* non-crystalline HfO2 bearing 6.7 OH nm⁻², then with Cl in place of OH at 3.3 nm⁻², recoil ejection of HfCl from the surface, kick along the outward normal to the group HfCl as a whole with ligands that it shared with its neighbours, which has 5 Hf-O, 1 Hf-Cl and 1 Cl-Hf bonds to the surface and whose Hf lies 3.39 Å below the highest atom, 1.19 nm² cell at 0 K, one trajectory after a recoil of 14.33 eV, the departing fragment being the kicked atoms with any ligands that hung on them, less any that have broken away: r²SCAN molecular dynamics (remark: may be off, as the trajectory didn't conserve energy well; a learned potential made the glass) height gained by the departing fragment at t = 178.3 fs 3.50 Å, height gained by the departing fragment at t = 232.09 fs 4.00 Å, height gained by the departing fragment at t = 352.27 fs 4.50 Å, height gained by the departing fragment at t = 460.23 fs 5.00 Å, height gained by the departing fragment at t = 549.28 fs 5.50 Å